HSE06 gives Cs2 I6 Rb1 Tl3 (space group No. 12) an atomic volume of 50.7 A^3/atom. B3PW91 predicts that Cd1 Cu2 Si1 Te4 (space group No. 39) has a median ħω of optical transitions of 4.870 eV. SevenNet-0 (machine-learned potential) gives Ga1 Ni1 Ru2 Sc4 (space group No. 166) an atomic volume of 16.8 A^3/atom. r2SCAN+SOC predicts that Al5 Co4 Mo1 (space group No. 123) has a DOS near EF (about ±0.2 eV) of 0.555 states/eV per atom. SG4 predicts that In3 Mg2 Y1 (space group No. 65) has a formation energy of -0.34 eV atom⁻¹. r²SCAN gives Cd1 Pb1 Se1 Te1 (space group No. 129) (under 4 GPa) a lattice parameter along the a axis of 4.345 angstrom, a c-axis lattice parameter of 11.65 angstrom, a ρ_calc of 7.948 g/cc, an avg. NN distance rNN of 2.756 angstrom, a shortest bond length from Se to its first coordination sphere of 2.633 angstrom and a longest Se–neighbour distance in the first coordination sphere of 3.072 angstrom. PET-OMat-S (machine-learned potential) gives Cu4 Mo1 Pt5 (space group No. 123) a C44 of 94.17 GPa, a Poisson's ratio (Hill) of 0.338, a polycrystalline longitudinal sound velocity of 4.310 km/s, a transverse elastic wave velocity in the polycrystal of 2.134 km/s and a Debye temperature from elastic constants of 295.1 K. r²SCAN predicts that Ge2 Ru1 Sn3 Y3 (space group No. 189) has an atomic volume of 22.4 A^3/atom. HSE06 predicts that Cu1 Mg4 Pd7 Zr4 (space group No. 8) has an atomic volume of 17.7 A^3/atom. r2SCAN+D3(BJ) gives Ga4Se3S (space group Cm) (Cm order with 50% unlike pairs) a formation energy of -0.72 eV atom⁻¹. r²SCAN predicts that MgIn2Te4 (space group Ama2) has a hole effective mass (harmonic mean over directions) of 0.498 m0, a GH of 13.37 GPa, a Young's modulus (Voigt–Reuss–Hill average) of 33.93 GPa, a Poisson's ratio (Hill) of 0.269 and a polycrystalline longitudinal sound velocity of 2.909 km/s. DD-RSH-CAM predicts that monoclinic carbon tetrabromide (space group No. 15) (under 8 GPa) has a calculated direct gap Eg,dir of 3.987 eV. optB88-vdW predicts that B4 Nb3 (space group No. 71) (uniaxially strained by +3.6% along [100]) has a DOS near EF (about ±0.2 eV) of 0.299 states/eV per atom. PBEsol predicts that Bi1 Na1 O6 Sr1 Ti1 (space group No. 216) has an atomic volume of 12.9 A^3/atom. HSE06 gives Al2 As8 Ga5 In1 (space group No. 5) (under 3 GPa) a calculated direct gap Eg,dir of 1.659 eV and a hole effective mass (harmonic mean over directions) of 0.180 m0. MACE-MPA-0 (machine-learned potential) gives CrCuPd6 (space group P4/mmm) (remark: not the ground state) a wavenumber of the lowest-lying optical phonon at the Brillouin zone centre (negative if imaginary) of 68.25 1/cm. PBEsol gives In6 Zr1 (space group No. 225) a bulk modulus B0 of 61 GPa. EAM (force field) predicts that Fe2Pd3Ni3 (space group Pm) (+1.5% biaxial strain in the (001) plane) has an energy relative to the unstrained structure of 4.431 meV atom⁻¹ and an average in-plane stress (tensile positive) of 3.596 GPa. r²SCAN predicts that SiTe (space group P63mc) (remark: doubtful: it includes the strain energy of another functional's geometry) has a ΔE relative to Cmc21 of 508.3 meV atom⁻¹. BEEF-vdW predicts that copper germanium selenide (space group No. 43) (under 2 GPa) has a DOS near EF (about ±0.4 eV) of 0.148 states/eV per atom. Stillinger-Weber (force field) predicts that Cd5 Hg1 S1 Se5 (space group No. 146) has a GH of 30.35 GPa, a Young's modulus (Voigt–Reuss–Hill average) of 76.76 GPa, a C11 of 96.65 GPa, a C12 of 35.36 GPa, a C13 of 31.12 GPa and a C33 of 100.9 GPa. HSE06+D3 predicts that C6H12N2O8 (space group P-1) (remark: doubtful) has an electron effective mass m* of 5.40 m0. AM05 gives F1 H1 La2 S2 (space group No. 59) a calculated electronic band gap of 2.12 eV. MS-B86bl gives FeRhPt (space group I4mm) (remark: not the ground state) an atomic volume of 13.6 A^3/atom. PBEsol gives alpha-UCdO4 (remark: without LO-TO splitting) a highest optical phonon frequency at Γ of 643 1/cm. optB86b-vdW gives Co2 Fe3 Mn1 Pt4 (space group No. 25) a DOS near EF (about ±0.2 eV) of 1.154 states/eV per atom, a spin polarization ratio near the Fermi energy of -46.77 % and a maximum local spin moment of 3.115 Bohr magnetons. PBEsol predicts that CeY3Rh4P4 (space group C2) (+2% biaxial strain in the (001) plane, other dimensions held) has a calculated electronic band gap of 0.00 eV. PBEsol+DMFT gives LiMgLa2Ru2Si4 (space group C222) (+1.5% biaxial strain in the (001) plane) a largest screened d-shell local moment in the paramagnetic phase of 0.187 Bohr magnetons, a largest unscreened (instantaneous) d-shell local moment of 1.483 Bohr magnetons and a quasiparticle mass renormalization of 1.111. optB86b-vdW gives argon (space group No. 225) (under 4.5 GPa) an electron effective mass m* of 0.47 m0. Measurements on Ar (solid, Fm-3m) at ambient pressure find an electron mass of 0.45 m_e (from Wannier series of CH3I impurity, impurity exciton spectra). AK13 predicts that F4 I1 N1 O1 (space group No. 108) (under 1 GPa) has a calculated electronic band gap of 0.90 eV. LDA gives Li2 O6 S1 Si1 (space group No. 146) an electron effective mass m* of 1.07 m0. rVV10 gives C6H2F2N2O (space group No. 19) an electron effective mass m* of 4.24 m0.